First-principles data

## an O vacancy in amorphous InGaZnO4 of low density (5.24 g/cm³), 168-atom sample no. 4
r2SCAN meta-GGA results
remark: a learned potential made the glass; not checked against measurements
mean relative energy of all O-site configurations, each locally relaxed only, vs. the lowest-energy structure found, charge +2: 2.00 eV
SD of the energy distribution over all O sites, charge +2, each site only locally relaxed: 0.94 eV